Computed values

Task: estimate the r²SCAN+rVV10 result for the reaction GeCl2(g) + H* → GeHCl2* (insertion in a surface bond) at a surface Si atom on Si(111) surface with H termination (1.15 nm² cell) (remark: not checked against measurements).
Answer: adsorption energy before reaction (negative if bound) -0.42 eV and reaction energy (from the separated reactants to the product) -0.97 eV

Task: estimate the r²SCAN+rVV10 result for the reaction Ge2H6(g) + Cl* → GeH3* + GeH3Cl(g) (exchange with a surface group; the two bonds swap partners) at a surface Ge atom on Ge(110) surface with Cl termination (1.36 nm² cell) (remark: not checked against measurements; includes the strain of a crowded layer).
Answer: adsorption energy before reaction (negative if bound) -0.30 eV and reaction energy (from the separated reactants to the separated products, at the best site found) -0.44 eV